gaseous Ni(CO)4, name: tetracarbonylnickel
functional: r²SCAN-D4//ωB97X-D3(BJ)
remark: the ion is at best metastable
adiabatic electron affinity (AEA): 0.49 eV